At the r2SCAN level, an O atom (neighbours Zn at 1.93 Å (which has 4 O), Zn at 1.95 Å (4 O), In at 2.09 Å (4 O); 2.31 Å from the defect) at an O vacancy (charge +1; the missing O was bonded to 1 In, 1 Ga and 2 Zn; nearest metals Zn at 1.9 Å, Ga at 2.0 Å, In at 2.5 Å, Zn at 2.9 Å and Ga at 3.7 Å) in a-InGaZnO4 obtained at a quenching rate of 3 K ps⁻¹ (remark: not checked against measurements; a learned potential made the glass; this form is never the stable one in HSE06) shows a ¹⁷O Fermi contact term of -35.8 MHz, a principal value of A(¹⁷O) with the smallest magnitude of -24.6 MHz, a principal ¹⁷O hyperfine coupling constant of intermediate magnitude of -24.8 MHz and a largest-magnitude principal value of the ¹⁷O hyperfine tensor of -58.0 MHz.